{"formula": "Co4 Pd3", "sg": "#71", "xc": "MEAM (force field)", "remark": "doubtful: it relaxed to a cell whose proportions differ from the given one's by over 8%; without LO-TO splitting", "highest optical phonon frequency at Γ [1/cm]": 312}
{"formula": "O6 Ta2 V1", "sg": "#136", "case": "W(Ta), 1 out of 8", "xc": "PBEsol", "remark": "not the ground state; doubtful: the moment doesn't fit the electron count, so bands are partly filled on this k-mesh", "total spin moment ms of the cell [μ_B]": 10.1, "largest single-site spin moment (m_max) [μ_B]": 1.850}
{"formula": "CaO2", "sg": "Immm", "xc": "HSE06", "computed minimum direct energy gap [eV]": 4.753}
{"formula": "Ge1 K1 S4 Y1", "sg": "#4", "case": "Se(S) (site 3 of 4), 1 out of 16", "xc": "HSE06", "length of lattice vector a [Å]": 6.535, "b [Å]": 6.721, "length of lattice vector c [Å]": 8.744, "avg. dopant–NN distance [Å]": 2.339, "relative change in mean atomic volume [%]": 1.081}
{"formula": "Hf3 S2 Se1 Te3", "sg": "#157", "case": "sheet, 1-layer-thick film", "xc": "sX-LDA", "computed minimum direct energy gap [eV]": 0.889}
{"formula": "Ag2 Hg1 S3 Sn1 Te1 (010) surface", "sg": "#8", "case": "4.1 Å thick film", "xc": "BEEF-vdW", "remark": "doubtful: it includes the strain energy of another functional's geometry", "surface formation energy [J/m²]": 0.32}
{"formula": "Co7 Ir1 Rh6", "sg": "#156", "case": "Cu(Co) (site 7 of 7), with 14.3% copper", "xc": "HISS", "density of states within about 0.4 eV of the Fermi energy [states/eV per atom]": 0.347, "spin polarization near the Fermi level [%]": -24.22, "total spin moment ms of the cell [μ_B]": 20.32, "largest single-site spin moment (m_max) [μ_B]": 2.466}
{"formula": "Ag4 Ba1 Sb2 (100) surface", "sg": "#136", "case": "12.7 Å thick film", "xc": "vdW-DF3-opt2", "remark": "doubtful: it includes the strain energy of another functional's geometry", "surface formation energy [J/m²]": 0.68}
{"formula": "B8 Co4 Fe1 Pd3", "sg": "#1", "xc": "HSE06", "formation enthalpy [eV atom⁻¹]": 0.05}
{"formula": "Ag3 Mg4", "sg": "#148", "case": "V(Ag)⁰, supercell size: 28 atoms", "xc": "LDA", "remark": "doubtful", "density of states within about 0.4 eV of the Fermi energy [states/eV per atom]": 0.336}
{"formula": "MgScS2", "sg": "R-3m", "case": "(11-20) surface, 3.6 Å film", "xc": "mBEEF", "work function Φ [eV]": 2.86}
{"formula": "Cu1 Ni2 Ru1 (112̄0) surface", "sg": "#160", "case": "7.7 Å thick film", "xc": "HSE06", "remark": "doubtful: it includes the strain energy of another functional's geometry", "surface formation energy [J/m²]": 1.68}
{"formula": "Au1 Nb2 (100) surface", "sg": "#129", "case": "8.4 Å thick film", "xc": "LDA", "density of states within about 0.2 eV of the Fermi energy [states/eV per atom]": 0.788}
{"formula": "Bi1 H1 Sr1 Zn1", "sg": "#156", "xc": "r2SCAN+D4", "electron effective mass [m_0]": 0.07}
{"formula": "ordered Ba₀.₇₅Ca₀.₂₅MgBi₂", "sg": "#107", "xc": "SevenNet-0 (machine-learned potential)", "Hill shear modulus [GPa]": 9.42, "Hill Young's modulus EH [GPa]": 24.88, "frequency of the highest optical mode at Γ in the computed cell [1/cm]": 196.5, "energy of mixing ΔE_mix (reference states: BaMgBi₂ and CaMgBi₂, both in space group P4/nmm) [meV/atom]": 1.652, "ν_VRH": 0.320, "longitudinal acoustic velocity (polycrystalline average) [km/s]": 2.308}
{"formula": "In2Ga3Al3As8", "sg": "R3m", "case": "C substituting for As (site 5 of 8), 4.17% C", "xc": "LAK", "computed HOMO-LUMO energy gap ΔEHL [eV]": 0.000}
{"formula": "Ir4 Ni5 (110) surface", "sg": "#139", "case": "16.5 Å thick film", "xc": "r2SCAN+rVV10", "surface formation energy [J/m²]": 3.14}
{"formula": "Co1 Si1 Zr1 (100) surface", "sg": "#129", "case": "5.6 Å thick film", "xc": "r2SCAN+rVV10", "work function Φ [eV]": 3.98}
{"formula": "Bi8 Rh3 Y4", "sg": "#115", "case": "Y(Rh)⁰ (site 2 of 3), vs. pure elements, 30 atoms/cell", "xc": "PBEsol", "formation energy [eV]": 0.78}
{"formula": "Ag3 Cu1 La2 Sn4", "sg": "#115", "case": "V(Sn)⁰ (site 2 of 3), supercell size: 30 atoms", "xc": "HSE06", "density of states within about 0.4 eV of the Fermi energy [states/eV per atom]": 0.345}
{"formula": "Cu1 Hf4 Zr1 (110) surface", "sg": "#123", "case": "8.8 Å thick film", "xc": "r2SCAN", "work function Φ [eV]": 3.91}
{"formula": "SnTeS4", "sg": "C2/m", "case": "sheet, 1 layer", "xc": "r2SCAN+D3(BJ)", "cleavage energy Ecl [J/m²]": 0.29}
{"formula": "Hf5Ru4Co", "sg": "P4/mmm", "case": "(101) surface, 12.5 Å film", "xc": "LDA", "remark": "doubtful: it includes the strain energy of another functional's geometry", "surface formation energy [J/m²]": 2.94}
{"formula": "ordered In₀.₂₅Al₀.₇₅As₀.₅Sb₀.₅", "sg": "#160", "case": "Sb(Al)⁰ (next to 1 As and 3 Sb), vs. pure elements, 32 atoms/cell", "xc": "PBEsol", "remark": "doubtful", "formation energy [eV]": 1.86}
{"formula": "Au1 Ir1 Sn4", "case": "(101) film, slab thickness ca. 11 Å, Miller indices {111} in the underlying cubic lattice, Ge substitution at the outermost Sn positions", "xc": "HSE06", "computed VBM–CBM gap [eV]": 0.00}
{"formula": "V6AlSn", "sg": "Pm-3", "xc": "optB88-vdW", "net spin moment [μB/atom]": 0.22}
{"formula": "Sb1 Ti5 (010) surface", "sg": "#65", "case": "6.5 Å thick film", "xc": "r2SCAN+SOC", "density of states within about 0.2 eV of the Fermi energy [states/eV per atom]": 2.144}
{"formula": "Al3 La2 Zn2", "sg": "#11", "case": "V(La)⁰ (12-fold site), supercell size: 28 atoms", "xc": "HSE06", "density of states within about 0.4 eV of the Fermi energy [states/eV per atom]": 0.488}
{"formula": "LiH3O2", "sg": "C2/m", "case": "N substituting for O (3-fold site), 1 in 16", "xc": "rVV10", "total spin moment ms of the cell [μ_B]": 1, "largest single-site spin moment (m_max) [μ_B]": 0.151}
{"formula": "Ge2 Pd1 Pt3 (010) surface", "sg": "#26", "case": "15.2 Å thick film", "xc": "r2SCAN", "density of states within about 0.2 eV of the Fermi energy [states/eV per atom]": 0.268}
{"formula": "Co1 Cu1 Ir1 Si1", "sg": "#216", "xc": "HSE06", "density of states within about 0.4 eV of the Fermi energy [states/eV per atom]": 0.273}
{"formula": "La2Ir5Ni5", "sg": "Pmmm", "case": "Ag substituting for Ir (next to 4 Ir and 4 Ni), 10% Ag", "xc": "r2SCAN", "length of lattice vector a [Å]": 4.042, "b [Å]": 5.253, "length of lattice vector c [Å]": 9.015, "average bond length at the dopant site (8 nearest neighbors) [Å]": 2.644, "relative change in mean atomic volume [%]": 0.923}